DFT results

## P4/nmm Ta2Se(001) on P4/nmm LaOBr(001)
r2SCAN+rVV10 results
remark: this method failed a lab check: work of separation
work of separation: 0.271 J/m²